First-principles data

Calculations on K₆Li₅TlBa₅Zn₆GeF₃₆ (Cm, no. 8) with G0W0 with spin-orbit coupling yield a computed VBM–CBM gap of 6.78 eV.
Calculations on PbCd₂Zn₄In₈Se₂₀ (P1, no. 1) with r2SCAN+rVV10 yield a computed VBM–CBM gap of 0.72 eV.
With DFT-HSE06, we obtain for KLa2GaSe5 (I4/mcm) a computed VBM–CBM gap of 1.20 eV.
With DFT-r2SCAN, we obtain for Y₁₀AlGe₅ (Amm2, no. 38) a computed VBM–CBM gap of 0.00 eV.